First-principles data

With r2SCAN+rVV10, we obtain for the (110) facet of monoclinic HgAg<sub>2</sub>GeTe<sub>2</sub>S<sub>2</sub> (space group C2, no. 5) (remark: perhaps lowered by a distortion) a surface energy per unit area of 0.4 J m⁻².
With RPBE, we obtain for the (331) facet of cubic Pd<sub>3</sub>S<sub>4</sub> (palladium sulfide) (space group Fd-3m, no. 227) a surface energy per unit area of 0.4 J m⁻².
Calculations on the (21-30) facet of hexagonal Nb<sub>2</sub>PtAl<sub>3</sub> intermetallic (space group P6<sub>3</sub>/mmc, no. 194) with r2SCAN yield a surface energy per unit area of 2.2 J m⁻².
Calculations on the (011) facet of orthorhombic Mg<sub>3</sub>Al<sub>2</sub>Ge<sub>3</sub> (magnesium aluminum germanide) (space group Pnma, no. 62) with r2SCAN yield a surface energy per unit area of 0.7 J m⁻².